Calculated properties

An O atom (neighbours Ga at 1.84 Å (which has 4 O), Zn at 1.87 Å (4 O), Zn at 1.94 Å (5 O); 2.57 Å from the defect) at interstitial H (charge 0; as H on metal; nearest metals Zn at 2.0 Å, Ga at 2.5 Å, Zn at 2.6 Å, Ga at 2.8 Å and Ga at 3.2 Å) in amorphous InGaZnO4 was studied in r²SCAN (remark: a learned potential made the glass; the structure isn't a minimum in HSE06; this form is never the stable one in HSE06), where its Fermi contact coupling A_iso of ¹⁷O equals -16.5 MHz, its smallest-magnitude ¹⁷O A-tensor principal component equals -6.9 MHz, its ¹⁷O hyperfine principal value (intermediate in magnitude) equals -7.0 MHz and its principal ¹⁷O HFCC (largest in magnitude) equals -35.7 MHz.